Computed values

## GdGe2MnRu [I-4m2], +2% isotropic strain within the (001) plane
GGA-PBEsol results
magnetization M: 0.88 μB per atom

## GePtSr2 [R3m]
LDA results
remark: doubtful
mean Fermi speed: 3.250 10⁵ m/s

## Ga4Pd2Sc [R-3m]
vdW-DF-C09 results
calculated energy band gap: 0.00 eV

## CuMg3O4 [R-3m]
PBEsol+DMFT results
maximum dynamically screened moment of a d shell in the paramagnetic state: 0.927 Bohr magnetons
maximum short-time (τ = 0) d-shell moment: 0.963 Bohr magnetons